First-principles data

AM05 gives Zr2SiGe [Pmn21] (remark: doubtful: it includes the strain energy of another functional's geometry) an energy of mixing from ZrSi and ZrGe in the Pnma structure of 10.58 meV/atom.